Simulation summary

FeHf2Nb in P4/mmm; r2SCAN meta-GGA; Hf atomic magnetic moment μ(Hf): -0.15 μB; Nb atomic magnetic moment μ(Nb): -0.07 μB; Fe atomic magnetic moment μ(Fe): 1.28 μB
Co3NiPt12 in P4/mmm; r2SCAN meta-GGA; Ni atomic magnetic moment μ(Ni): 0.96 μB
K3Mn2O8 in C2/m; r2SCAN+U; Mn atomic magnetic moment μ(Mn): 0.49 μB
CuO6PtSr2 in P21/c; r2SCAN meta-GGA; Cu atomic magnetic moment μ(Cu): 0.84 μB; Pt atomic magnetic moment μ(Pt): 0.46 μB